DFT results

Compound & Symmetry & Method & Result \\
\hline
N6NbTi5 & #12 & r2SCAN meta-GGA & ε_1 at 633 nm -13; Im(ε) at 633 nm 3.2 \\
Ga2Po5 & I4/m & r2SCAN+rVV10 & avg. Bader charge (Ga) 0.48 e; avg. Bader charge (Po) -0.19 e \\